Simulation summary

r2SCAN molecular dynamics predicts that the recoil ejection of O from the surface of chlorinated monoclinic HfO2(-111), with 2.3 terminal Cl and 6.9 bridging Cl per nm² (kick 50° from the outward normal at a random open azimuth to the O atom, which has 3 O-Hf bonds to the surface and lies 2.20 Å below the highest atom, 1.31 nm² cell at 0 K, one trajectory after a recoil of 14.02 eV) (remark: may be off, as the trajectory didn't conserve energy well) has a restoring force F acting on the recoiling O atom at 6.41 fs of 1.51 eV/Å, a restoring force F acting on the recoiling O atom at 12.99 fs of 5.65 eV/Å, a restoring force F acting on the recoiling O atom at 22.59 fs of 2.72 eV/Å, a restoring force F acting on the recoiling O atom at 36 fs of -0.50 eV/Å, a restoring force F acting on the recoiling O atom at 49.25 fs of 0.96 eV/Å and a restoring force F acting on the recoiling O atom at 69.83 fs of 1.27 eV/Å.